Computed values

crystal, space group, functional, net moment [μB per atom]
RbCu2PaS4, C2/m, HSE06 hybrid DFT, 0.00